As1 Be1 In1 Te1 [#156] | r²SCAN+rVV10 | density: 5.32 g/cm³ | cohesive energy: 3.40 eV/atom